crystal & space group & method & result \\
\hline
Zr2TaPt & P4/mmm & DFT-r2SCAN & nearest-neighbour bond length d(Zr–Pt) 2.90 Å; nearest-neighbour bond length d(Zr–Ta) 2.95 Å \\
orthorhombic Ca$_{5}$As$_{2}$OS & Cmc2$_{1}$, #36 & DFT-r2SCAN & K$_{0}$ 43 GPa \\
rhombohedral Cs$_{4}$Au$_{7}$Sn$_{2}$ & R-3m, #166 & DFT-r2SCAN & G 13.7 GPa; Young's modulus E 36.7 GPa; Poisson's ratio σ 0.34; calculated density 8.69 g/cm^3; incompressibility K 38.9 GPa; Ranganathan–Ostoja-Starzewski anisotropy index 0.79 \\
cubic K$_{2}$UZrO$_{6}$ & Fm-3m, #225 & DFT-r2SCAN & elastic tensor component C$_{11}$ 316 GPa; elastic tensor component C$_{12}$ 70.6 GPa; elastic tensor component C$_{44}$ 63.5 GPa \\